DFT results

Q: What does r2SCAN+rVV10 give for the band of the antisymmetric deformation of CH3 bonded to Si (6 modes per cell) at the reacting site after the step Si-H* + SiMe3Cl → Si-SiMe3* + HCl on Si(100)-(2×1)-H phase with all dimers doubly occupied as H–Si–Si–H (in-plane cell area of 1.2 nm²) (remark: the product may have lower forms)?
A: The harmonic band position averaged over modes with intensities as weights is 1438 cm^-1 and the ω_harm (D in place of H) is 1038 cm^-1.

Task: estimate the rev-vdW-DF2 result for the band of the bend of OH bonded to Hf and Si (mixed with the bend of OH bonded to Si; motion of the slab's own bonds; 2 modes per cell) at the reacting site after the step Hf-O-H* + SiH3(NiPr2) → Hf-O-SiH3* + HNiPr2 (earlier: HfCl4 binds at O-H and loses Cl as HCl, then H2O replaces the grafted group's Cl with OH, releasing HCl (three times)) on hydroxylated (101) face of α-cristobalite SiO2 with 4.9 OH nm⁻² present as single silanols (in-plane cell area of 1.6 nm²) (remark: such values missed their lab check in r2SCAN+rVV10; the product may have lower forms).
Answer: harmonic band position averaged over modes with intensities as weights 978 cm^-1